{"compound": "PbAlLa6", "space_group": "P4/mmm, tetragonal", "method": "DFT-PBE", "formation energy [eV per atom]": -0.28}
{"compound": "In8P3As5", "space_group": "Pm", "system": "Pm order with 46% unlike pairs", "method": "LAK", "remark": "doubtful: it includes the strain energy of another functional's geometry", "formation energy [eV per atom]": -0.45}
{"compound": "La2NiSi3", "space_group": "P-6m2", "method": "DFT-PBEsol", "formation energy [eV per atom]": -0.75}
{"compound": "Ni2AgSn", "space_group": "F-43m", "method": "RPBE", "formation energy [eV per atom]": 0.17}